DFT results

LDA on r2SCAN+rVV10 geometries run on isolated slab with 4 metal-atom layers built from bulk non-polar Pbcn ZrO₂ in the (110) orientation, planes indexed using lattice constants 5.0, 5.6, 5.2 Å, after adsorption of 2 H₂O on each face of the 39 Å² cell (remark: not checked against measurements; the Pbcn crystal isn't quite a minimum; it may have no barrier to the lower form; only metastable) finished: E_form from bulk monoclinic P21/c and free molecular H₂O at 0 K = 147.2 meV per cation